DFT results

We ran r²SCAN, from the optical spectrum on CaAlB4 [Cmmm, orthorhombic] and found that its plasma frequency of the conduction electrons is 4.62 eV.